r2SCAN+rVV10 predicts that Fe6/Ta(110) (energetically best arrangement flat on the substrate) has a d_min(Fe-Fe) in the cluster of 2.53 Å, a nearest-neighbor distance to a surface Ta atom of 2.42 Å, a Σq_Bader over the cluster atoms of -1.65 e, a Hirshfeld-partitioned net spin moment on the supported cluster of 16.8 μB and an E_adh, frozen free-cluster reference (positive = bound) of 17.38 eV.
r2SCAN+rVV10 predicts that Fe_3/ML-MoSe2 (ML = monolayer) (lowest-energy 3D or upright configuration) has a d_min(Fe-Fe) in the cluster of 2.24 Å, a nearest-neighbor distance to a surface Se atom of 2.29 Å, a Σq_Bader over the cluster atoms of 0.79 e, a Hirshfeld-partitioned net spin moment on the supported cluster of 8.6 μB and an E_adh, frozen free-cluster reference (positive = bound) of 2.33 eV.